{"formula": "amorphous InGaZnO4 surface carrying 6.9 × 10¹⁴ OH/cm²", "case": "band of the bend of OH bonded to In and Zn (mixed with the Ga-O stretch of O bonded to Ga and Si; the lower in wavenumber of 2 such; one mode per cell) at the reacting site after the step O-H* + O-SiH2(NEt2)* → (O)2SiH2* + HNEt2 (earlier: SiH2(NEt2)2 binds at O-H and loses NEt2 as HNEt2), 1.2 nm² supercell", "xc": "rev-vdW-DF2", "remark": "such values missed their lab check in r2SCAN+rVV10; one small patch, and a learned potential made the glass; the product may have lower forms; less sure, as it couples to atoms that were held", "vibrational frequency in the harmonic approximation [cm⁻¹]": 590}
{"formula": "zircon-type hafnium silicate", "case": "interstitial He, in the lowest-lying minimum on its diffusion path", "xc": "DFT (PBEsol)", "remark": "not checked against measurements", "lowest principal value of the force dipole tensor at defect charge q = 0 (positive when it dilates the crystal) [eV]": 0.5, "P2 (q = 0), elastic dipole tensor eigenvalue with P1 ≤ P2 ≤ P3 (positive for expansion) [eV]": 1.8, "maximum eigenvalue of the elastic dipole tensor Pij for q = 0 (positive = expansive) [eV]": 6.0}
{"formula": "gaseous InCl2(iPr-amd)", "case": "name: dichloro(N,N'-diisopropylacetamidinato)indium", "xc": "G0W0@ωB97X-D3(BJ)//ωB97X-D3(BJ)", "remark": "not checked against measurements", "ionization energy of occupied level 14, counted from the highest, degenerate levels grouped [eV]": 15.7, "ionization energy of occupied level 15, counted from the highest, degenerate levels grouped [eV]": 15.9, "ionization energy of occupied level 16, counted from the highest, degenerate levels grouped [eV]": 16.8, "ionization energy of occupied level 17, counted from the highest, degenerate levels grouped [eV]": 17.3, "ionization energy of occupied level 18, counted from the highest, degenerate levels grouped [eV]": 18.0, "ionization energy of occupied level 19, counted from the highest, degenerate levels grouped [eV]": 19.3}
{"formula": "non-crystalline In–Ga–Zn oxide with [In]:[Ga]:[Zn] = 10:1:1", "case": "Ga atom (bonded to 4 O; 2.84 Å from the defect) at an O vacancy holding one H (charge +1; as H on metal; the missing O was bonded to 2 In and 1 Ga; nearest metals In at 1.8 Å, In at 2.2 Å, Ga at 2.8 Å, In at 3.2 Å and In at 3.6 Å)", "xc": "HSE06 on r2SCAN geometries", "remark": "such values missed their lab check; a learned potential made the glass", "⁷¹Ga C_Q [MHz]": 19.9}
{"formula": "GaAl3P4", "sg": "P-43m, no. 215", "case": "substitutional Pd on the Ga site, ordered phase of the alloy", "xc": "hybrid DFT (HSE06)", "PL band width W(300 K) for electron capture by the 0 state [eV]": 0.26}
{"formula": "amorphous In-Ga mixed oxide with a molar In-to-Ga ratio of 1:1", "case": "O atom (bonded to 2 In and 2 Ga; to 2 In and 1 Ga without the defect; 3.44 Å from the defect) at an O vacancy with one H 3.3 Å away (charge -1; as H on metal; the missing O was bonded to 1 In and 2 Ga; the metals nearest to the vacant site are In at 1.5 Å, Ga at 1.7 Å, Ga at 2.7 Å, Ga at 3.5 Å and In at 3.7 Å)", "xc": "DFT (r2SCAN)", "remark": "such values missed their lab check; a learned potential made the glass; metals trap two of the electrons, and in HSE06 such forms are almost never as stable as charge +1", "¹⁷O NMR quadrupolar coupling parameter C_Q [MHz]": -2.31, "asymmetry parameter η of the electric field gradient tensor": 0.56}
{"formula": "H2(ads) → 2 H(ads) on acac-covered Mo(321) (2.4 ligands nm⁻²)", "case": "1.67 nm² cell, acac: acetylacetonate", "xc": "r2SCAN+rVV10//rev-vdW-DF2", "remark": "the same calculation in rev-vdW-DF2 missed its lab check on clean surfaces' barriers; the clean surface's cell may differ in width", "ETS(covered) − ETS(clean), both relative to the gas phase [eV]": 0.13}
{"formula": "gaseous GaBr3(CO)", "case": "name: tribromo(carbonyl)gallium", "xc": "G0W0@ωB97X-D3(BJ)//ωB97X-D3(BJ)", "remark": "not checked against measurements", "ionization energy of occupied level 8, counted from the highest, degenerate levels grouped [eV]": 21.2, "ionization energy of occupied level 9, counted from the highest, degenerate levels grouped [eV]": 23.9, "ionization energy of occupied level 10, counted from the highest, degenerate levels grouped [eV]": 24.5, "ionization energy of occupied level 11, counted from the highest, degenerate levels grouped [eV]": 27.8, "ionization energy of occupied level 12, counted from the highest, degenerate levels grouped [eV]": 27.8, "ionization energy of occupied level 13, counted from the highest, degenerate levels grouped [eV]": 37.6}
{"formula": "W2C (ditungsten carbide)", "sg": "P-31m, no. 162", "case": "lithium impurity atoms dissolved, chemical-potential range limited by precipitation of the pure elements or by vacancies forming spontaneously, without other compounds as competing phases", "xc": "optB86b-vdW on r2SCAN geometries", "remark": "the same calculation in r2SCAN missed its lab check", "activation energy for W-vacancy-mediated diffusion at equilibrium under W-rich conditions, referenced to the most stable site [eV]": 4.61, "Q (V_W mechanism, equilibrium, C-rich, from the most stable site) [eV]": 4.53}
{"formula": "bulk FeF3", "sg": "R-3c", "case": "etch reaction FeF3(s) + Hhfac(g) → FeF2(hfac)(g) + HF(g)", "xc": "HSE06-D3(BJ)//r2SCAN+rVV10", "remark": "only r2SCAN+rVV10 has a lab check's verdict", "overall reaction energy per removed atom [eV]": 1.78}
{"formula": "hydroxylated monoclinic ZrO2(-111) surface (4.5 bridging OH/nm²)", "case": "C atom (bonded to 2 H and 2 C) of intact adsorbed EtCOOH, adsorbate coverage of 0.75 per nm²", "xc": "r2SCAN on r2SCAN+rVV10 geometries", "remark": "at best metastable, as a reacted form is lower; a bond of the surface opens", "Bader effective charge of carbon in the ground state [e]": 0.05, "Bader charge of C with the core hole (hole charge included) [e]": -1.07, "change in adsorbate Bader electron population from the ground state to the core-hole state (overestimates electron transfer)": 0.11}
{"formula": "lanthanum-doped c-SrTiO3 (Pm-3m) (La on 6.25% of Sr sites, 1.0×10²¹ La atoms per cm³)", "case": "non-SOC calculation, ordered array of neutral impurities, host at its undoped r2SCAN lattice constants", "xc": "LAK on r2SCAN geometries", "remark": "not checked against measurements; forms that distort the whole host were lower", "Fermi energy measured from the bottom of the conduction band [eV]": 0.147}
{"formula": "conversion of adsorbed SiH(CH3)3 to adsorbed Si(CH3)3 plus adsorbed hydrogen on Ir(111) covered beforehand by 1.9 hfac per nm²", "case": "1.61 nm² cell, hfac: hexafluoroacetylacetonate", "xc": "optB88-vdW//rev-vdW-DF2", "remark": "the same calculation in rev-vdW-DF2 missed its lab check on clean surfaces' barriers; the clean surface's value is doubtful; the clean surface's cell may differ in width", "ETS(covered) − ETS(clean), both relative to the gas phase [eV]": -0.28}
{"formula": "H diffusion along the coincidence interface of Mo(110) with Ti(0001)", "case": "matched at 15:14 surface cells, rotated by 0.4°, Ti strained by 1.4% and -0.6%", "xc": "DFT (PBEsol)", "remark": "the same calculation in r2SCAN missed its lab check; an idealized interface; the defect probably lies lower away from the interface; a lower structure of the clean boundary exists", "migration activation energy Em of the H interstitial along [-111] [eV]": 0.46, "migration activation energy Em of the H interstitial along [1-12] [eV]": 0.28}
{"formula": "B_i point defect near the interface of a-Al2O3 on a-InGaZn4O7", "case": "1.2 Å from interface 1 in a-InGaZn4O7, bonded to 3 O for q = +3 and to 3 O for q = +1", "xc": "HISS", "remark": "one site in one model; one charge is only metastable; the glass itself may hold the carrier; includes a wider rearrangement of the stack; not converged with the cell's size; its depth differs with its charge; the same calculation in HSE06 missed its lab check", "(+3/+1) charge transition level above the a-InGaZn4O7 VBM [eV]": 3.94}
{"formula": "C on O's site with added F near the interface of amorphous SiO2 on amorphous InGaZnO4 (model 2)", "case": "1.9 Å into the a-InGaZnO4 from interface 1", "xc": "HISS", "remark": "one site in one model; one charge is only metastable; the glass itself may hold the carrier; includes a wider rearrangement of the stack; an unsure charge correction; its depth differs with its charge; the same calculation in HSE06 missed its lab check", "(+5/+3) charge transition level above the a-InGaZnO4 VBM [eV]": 4.37, "(+5/+1) charge transition level above the a-InGaZnO4 VBM [eV]": 3.83}